Calculated properties

r2SCAN meta-GGA run on orthorhombic Au1 Mg2 Y1 in Cmcm finished: colour CIELAB (L*) = 86, colour CIELAB (a*) = 1, colour CIELAB (b*) = 0.00, colour CIELAB (C*) = 1
r2SCAN meta-GGA run on hexagonal Ca3 Ge2 In3 Ir1 in P6̄2m finished: colour CIELAB (L*) = 77, colour CIELAB (a*) = -4, colour CIELAB (b*) = 2, colour CIELAB (C*) = 4